Simulation summary

ordered Zr0.5Ti0.5AlSb (#22) | PBE | density of states within about 0.4 eV of the Fermi level 0.468 states/eV per atom
MnFe2Pd2Ni7 (#6), aluminum substituting for nickel (site 5 of 7), doped with 14.3% aluminum | r2SCAN | density of states within about 0.4 eV of the Fermi level 0.586 states/eV per atom | spin polarisation near the Fermi level -48.49 % | net spin moment of the cell 14.45 μB | largest spin moment on one atom 3.814 μB
MgIr2Si (#225) | r2SCAN | density of states within about 0.4 eV of the Fermi level 0.384 states/eV per atom
LaTh3Zn2 (#42) | PBEsol | density of states within about 0.4 eV of the Fermi level 1.169 states/eV per atom | shear modulus (Hill average) 27.86 GPa | Young's modulus (Hill average) 73.41 GPa | highest zone-centre vibration of the computed cell 164.0 cm⁻¹ | energy of mixing from Th2Zn and La2Zn in the I4/mcm structure 26.14 meV/atom | Poisson's ratio (Hill average) 0.318
RuCuAl4 (#166) | PBEsol | density of states within about 0.4 eV of the Fermi level 0.388 states/eV per atom
Sn4S7Te (P3m1), Al substituting for Sn (site 4 of 4), 6.25% Al | PBE+D3(BJ) | density of states within about 0.4 eV of the Fermi level 0.225 states/eV per atom
ordered NbSnS2.5Se1.5 (#8) | LDA (remark: doubtful: the average over energy may be far from the value at the Fermi level itself, and can even change the other way) | density of states within about 0.4 eV of the Fermi level 0.377 states/eV per atom
rhombohedral Sb, neutral nitrogen in an interstitial position, supercell size: 32 atoms | PBE | density of states within about 0.4 eV of the Fermi level 0.286 states/eV per atom
antiperovskite Sc3InC (#221) | r2SCAN | density of states within about 0.4 eV of the Fermi level 0.213 states/eV per atom | highest zone-centre vibration of the computed cell 541.3 cm⁻¹
ordered Mg2Sn0.5Si0.5 (#123) | optB88-vdW | density of states within about 0.4 eV of the Fermi level 0.086 states/eV per atom | highest zone-centre vibration of the computed cell 325.9 cm⁻¹
FeNiAs4 (#166), phosphorus substituting for arsenic (4-fold site), 1 out of 16 | PBE | density of states within about 0.4 eV of the Fermi level 0.571 states/eV per atom
NbMoSSe3 (#156), neutral selenium on the sulfur site, supercell size: 24 atoms | PBE+D3(BJ) (remark: doubtful) | density of states within about 0.4 eV of the Fermi level 0.386 states/eV per atom